First-principles data

Compound; Space group; Functional; Phonon-induced electrical resistivity parallel to the basal plane at 300 K [uOhm cm]; e-ph resistivity at 300 K (I ∥ c) [uOhm cm]; λep; Average distance an electron travels between collisions at 300 K [nm]
Ba3La; #187; r2SCAN; 121.5; 129.9; 0.563; 2.442